DFT results

Task: estimate the r²SCAN result for Th2AlH4 (I4/mcm).
Answer: ΔEf -0.51 eV/atom